First-principles data

an O vacancy with added Cl near the interface of amorphous SiO2 on amorphous InGaZnO4, 3.3 Å into the amorphous InGaZnO4 from interface 1
functional: HSE06
remark: one site in one model; shallow levels aren't counted; includes a wider rearrangement of the stack
thermodynamically stable charge state for all Fermi levels in the gap of amorphous InGaZnO4: 1 e

an O vacancy with added 2 H near the interface of amorphous Al2O3 on amorphous InGaZnO4, 0.6 Å into the amorphous Al2O3 from interface 1
functional: HSE06
remark: one site in one model; shallow levels aren't counted; the passivant doesn't stay bonded at the defect
thermodynamically stable charge state for all Fermi levels in the gap of amorphous InGaZnO4: 4 e